Calculated properties

When an O atom (neighbours Ga at 1.82 Å (which has 4 O), Ga at 1.87 Å (5 O), In at 2.17 Å (6 O)) in amorphous InGaZnO4 (cooled at 270 K/ps) (defect-free, quenched sample 2, rearranged to a lower form, 1 eV broadening, energy scale calibrated to ZnO's measured peak) is calculated with LAK with a full core hole on r2SCAN geometries (remark: not checked against measurements; a learned potential made the glass), the O K-edge peak absorption cross section (single peak) is 1.24 Mb.
When an O atom (of a hydroxyl; neighbours In at 2.19 Å (which has 5 O), In at 2.48 Å (6 O), In at 2.56 Å (6 O); H at 0.969 Å; 0.97 Å from the defect) at interstitial H (charge +1; as a hydroxyl; nearest metals Zn at 2.3 Å, Zn at 2.5 Å, In at 2.6 Å, Zn at 2.9 Å and In at 2.9 Å) in In-Zn-O in the amorphous phase (In:Zn at. ratio 1:1) (broadened by 1 eV, energy scale aligned to the experimental peak of ZnO) is calculated with LAK with a full core hole on r2SCAN geometries (remark: not checked against measurements; a learned potential made the glass), the cross section at the 1st of 3 maxima in the O K-edge NEXAFS spectrum is 1.42 Mb, the O K-edge XAS peak cross-section (peak 2 of 3) is 0.80 Mb and the oxygen K-edge X-ray absorption cross section at peak 3 of 3 is 0.45 Mb.